electron-attachment-induced fragmentation of vapor-phase SiHBr2I into SiBr2I⁻ and neutral H; ωB97M-V//ωB97X-D3(BJ) (remark: not checked against measurements); thermochemical threshold E_th(0 K): 0.42 eV
monoclinic HfO2, Rh_i, spin state with total moment 0 μB for defect charge +1 and 1 μB for defect charge 0; DD-r²SCAN (remark: one charge is never the lowest (negative U); such values missed their lab check); reorganization energy in charge state +1, from the optimized geometry of charge state 0: 1.72 eV; S (q = +1, from the q = 0 geometry): 65; effective mode energy in charge state +1, one-dimensional +1/0 configuration coordinate: 23 meV; reorganization energy in charge state 0, from the optimized geometry of charge state +1: 1.49 eV; S (q = 0, from the q = +1 geometry): 59; effective mode energy in charge state 0, one-dimensional +1/0 configuration coordinate: 22 meV